DFT results

When the NbP(101)/BeO(112̄0) interface is calculated with r2SCAN+rVV10 with HSE06 band edges (remark: this method failed a lab check: a barrier's change between two metals on one substrate), the electron injection barrier is 5.04 eV and the hole injection barrier is 4.56 eV.
When the Pt(100)/ZnAl₂S₄(100) interface is calculated with r2SCAN+rVV10 with HSE06 band edges (remark: this method failed a lab check: a barrier's change between two metals on one substrate), the electron injection barrier is 1.30 eV and the hole injection barrier is 2.11 eV.
When the VIr₃(100)/Ca₂Ta₂O₇(100) interface is calculated with r2SCAN+rVV10 with HSE06 band edges (remark: this method failed a lab check: a barrier's change between two metals on one substrate), the electron injection barrier is 1.89 eV and the hole injection barrier is 1.83 eV.
We ran r2SCAN+rVV10 with HSE06 band edges on the AlB2-type YSi₂(112̄0)/CdZnTe₂(100) [zincblende (110)] interface, lattice match 3 (remark: this method failed a lab check: a barrier's change between two metals on one substrate) and found that its electron injection barrier is 0.790 eV and its hole injection barrier is 0.739 eV.
When the SrRuO₃(010)/NdOBr(001) interface is calculated with r2SCAN+rVV10 with HSE06 band edges (remark: this method failed a lab check: a barrier's change between two metals on one substrate; 4f levels left out), the electron injection barrier is 1.39 eV and the hole injection barrier is 4.11 eV.
We ran r2SCAN+rVV10 with HSE06 band edges on the Cu₃Al(100)/ZnSb₂O₆(101) interface (remark: this method failed a lab check: a barrier's change between two metals on one substrate) and found that its electron injection barrier is -0.256 eV and its hole injection barrier is 3.07 eV.
When the Nb₃Pt(110)/KZnF₃(110) interface is calculated with r2SCAN+rVV10 with HSE06 band edges (remark: this method failed a lab check: a barrier's change between two metals on one substrate), the electron injection barrier is 2.09 eV and the hole injection barrier is 4.28 eV.
When the CrSb(101̄0)/hexagonal MoS₂(0001) interface is calculated with r2SCAN+rVV10 with HSE06 band edges (remark: this method failed a lab check: a barrier's change between two metals on one substrate), the electron injection barrier is 0.750 eV and the hole injection barrier is 0.696 eV.